crystal	system	method	remark	Zr 3d5/2 XPS binding energy referred to the vacuum level of the surface before adsorption and calibrated to a single measured peak [eV]
Si(100)-2×1 surface saturated with H–Si–Si–OH dimers, all oriented the same way within a row	Zr atom (bonded to 4 N, and to O of the surface) of intact adsorbed Zr(NMe2)4, coverage 0.85 per nm²	PBEsol ΔSCF on r²SCAN+rVV10 geometries	its lab check passed, but had no case like this; its calibration, in a metal, may not carry over; at best metastable, as a reacted form is lower; less sure for a transition metal in a compound	184.42